Computed values

- HfZrN2 (P3m1): DFT (LDA) (remark: doubtful: it includes the strain energy of another functional's geometry) energy difference ΔE with respect to the P$\bar{6}$m2 arrangement having 17% dissimilar-atom pairs -0.872 meV/atom